When HfSn<sub>2</sub>SSe<sub>5</sub> (P3m1) (+1.5% uniaxial deformation along [1-100]) is calculated with rev-vdW-DF2, the electron effective mass m* is 0.41 m_e.
When SrCaMgPAs (Cmc2<sub>1</sub>) ((100) biaxial strain, ε = +2.4%) is calculated with r²SCAN, the electron effective mass m* is 0.39 m_e.
We ran AK13 on Zn<sub>3</sub>Ga<sub>3</sub>Si<sub>2</sub>TaO<sub>14</sub> (P321) and found that its electron effective mass m* is 0.42 m_e.
When Li2ZnSnS4 (Pc) is calculated with r²SCAN+rVV10, the electron effective mass m* is 0.42 m_e.
When In2Al4As5Sb (P3m1) (+0.5% biaxial strain in the (0001) plane) is calculated with HSE06, the electron effective mass m* is 0.11 m_e.
We ran rev-vdW-DF2 on GeH<sub>3</sub>F<sub>2</sub>NOS (P-1) (P = 0.5 GPa) (remark: doubtful) and found that its electron effective mass m* is 0.92 m_e.
We ran r²SCAN on Mg<sub>2</sub>SnSiN<sub>4</sub> (Ama2) and found that its electron effective mass m* is 0.23 m_e.
We ran GGA-PBEsol on RbInS<sub>2</sub> (R-3m) and found that its electron effective mass m* is 0.20 m_e.